{"compound": "monoclinic Nb2TaN5", "space_group": "No. 12", "method": "r2SCANh", "computed E_gap [eV]": 2.23}
{"compound": "monoclinic PdCsF4", "space_group": "No. 15", "method": "DFT-HSE06", "computed E_gap [eV]": 1.94}